We ran r²SCAN+rVV10 on monoclinic KTaSeF$_4$ (Cc, monoclinic) and found that its magnetic moment is 0.0 μB/atom.
We ran r2SCAN on tetragonal PrRuGe (P4/nmm, tetragonal) (remark: 4f moments left out) and found that its magnetic moment is 0.0 μB/atom.
We ran r2SCAN on orthorhombic Na$_2$TeO$_4$ (Cmmm, orthorhombic) and found that its magnetic moment is 0.0 μB/atom.
When rhombohedral InSiTe$_3$ (R$\bar{3}$, rhombohedral) is calculated with rev-vdW-DF2, the magnetic moment is 0.0 μB/atom.
We ran r2SCAN on monoclinic CaC$_4$O$_4$ (C2/c, monoclinic) and found that its magnetic moment is 0.0 μB/atom.
When chalcopyrite-type LiPN$_2$ is calculated with HSE06, the magnetic moment is 0.0 μB/atom.
When monoclinic RbTlO (C2/m, monoclinic) is calculated with r²SCAN+rVV10, the magnetic moment is 0.0 μB/atom.
When ReB2-type OsB$_2$ is calculated with PBEsol, the magnetic moment is 0.0 μB/atom.